Computed values

formula; case; method; remark; areal number density of aluminum–aluminum contacts between film and electrode [per nm²]; shortest Al(film)–Al(electrode) distance [Å]; average aluminum–aluminum contact distance between the film and the electrode [Å]; Sc(film)–Al(electrode) contacts per unit interface area [per nm²]; length of the shortest contact between scandium in the film and aluminum in the electrode [Å]; mean contact distance d(Sc_film–Al_electrode) [Å]
a shorted capacitor of wurtzite Al0.67Sc0.33N (0001) between Al(111) electrodes; 8 cation planes thick, ordered alloy with zigzag chains of the rarer cation, fcc Al strained to fit the film, abrupt single-domain model, at the interface that the polarization points toward; r2SCAN+rVV10; "not checked against measurements; an electrode reconstructed"; 3.6; 2.72; 2.72; 10.9; 3.05; 3.12